Calculated properties

Calculations on the GeF2BrI model with VASP (PBE-MBD) yield a lattice binding energy of 46.4 kJ mol⁻¹.

Calculations on the SiF2I(CN) model with r2SCAN-D4 yield a lattice binding energy of 57.2 kJ mol⁻¹ and a Vm of 77.5 cm³/mol.

With r2SCAN-D4, we obtain for the SiH2I(CH3) model a lattice binding energy of 42.5 kJ mol⁻¹ and a Vm of 73.9 cm³/mol.

Calculations on the SnHCl(CH3)2 model with VASP (PBE-MBD) yield a lattice binding energy of 70.3 kJ mol⁻¹ and a Vm of 80.0 cm³/mol.

With our DFT code (rVV10), we obtain for the CH3I model a lattice binding energy of 55.2 kJ mol⁻¹, a Vm of 45.3 cm³/mol and a ρ of 3.13 g/cm^3.

Calculations on the CFI3 model with our DFT code (PBE-D3) yield a lattice binding energy of 85.3 kJ mol⁻¹ and a Vm of 96.4 cm³/mol.

Calculations on the CF2I(CN) model with VASP (PBE-MBD) yield a lattice binding energy of 41.5 kJ mol⁻¹ and a Vm of 81.5 cm³/mol.

Calculations on CH2Cl2 with our DFT code (rVV10) yield a lattice binding energy of 53.8 kJ mol⁻¹ and a ρ of 1.85 g/cm^3.

With VASP (PBE-MBD), we obtain for the SiF2I2 model a lattice binding energy of 41.9 kJ mol⁻¹, a Vm of 92.4 cm³/mol and a ρ of 3.46 g/cm^3.

Calculations on the CH3F model with our DFT code (PBE-D3) yield a lattice binding energy of 24.8 kJ mol⁻¹, a Vm of 27.7 cm³/mol and a ρ of 1.23 g/cm^3.

Calculations on the CH2BrI model with r2SCAN-D4 yield a lattice binding energy of 53.9 kJ mol⁻¹.

With Quantum ESPRESSO (B86bPBE-XDM), we obtain for SiH2FCl a lattice binding energy of 34.0 kJ mol⁻¹, a Vm of 49.3 cm³/mol and a ρ of 1.72 g/cm^3.

With Quantum ESPRESSO (B86bPBE-XDM), we obtain for the SnHCl2(CH3) model a lattice binding energy of 77.7 kJ mol⁻¹ and a Vm of 75.6 cm³/mol.

Calculations on the CHFBr2 model with VASP (PBE-MBD) yield a lattice binding energy of 35.7 kJ mol⁻¹.

Calculations on the Ge(CH3)4 model with our DFT code (PBE-D3) yield a lattice binding energy of 49.0 kJ mol⁻¹ and a ρ of 1.35 g/cm^3.

With Quantum ESPRESSO (B86bPBE-XDM), we obtain for the CCl4 model a lattice binding energy of 37.1 kJ mol⁻¹ and a Vm of 77.0 cm³/mol.

Calculations on the SnHClBr(CH3) model with Quantum ESPRESSO (B86bPBE-XDM) yield a lattice binding energy of 74.9 kJ mol⁻¹ and a Vm of 80.6 cm³/mol.

With VASP (vdW-DF2), we obtain for the CFBr2(CH3) model a lattice binding energy of 60.1 kJ mol⁻¹ and a Vm of 80.2 cm³/mol.

With Quantum ESPRESSO (B86bPBE-XDM), we obtain for the GeH2Cl2 model a lattice binding energy of 55.6 kJ mol⁻¹ and a Vm of 56.9 cm³/mol.

Calculations on the CHCl(CN)2 model with VASP (PBE-MBD) yield a lattice binding energy of 66.3 kJ mol⁻¹ and a Vm of 70.4 cm³/mol.

With r2SCAN-D4, we obtain for the CF(CH3)2(CN) model a lattice binding energy of 54.6 kJ mol⁻¹ and a Vm of 71.2 cm³/mol.

Calculations on the SiH3(CN) model with our DFT code (PBE-D3) yield a lattice binding energy of 64.7 kJ mol⁻¹, a Vm of 45.5 cm³/mol and a ρ of 1.26 g/cm^3.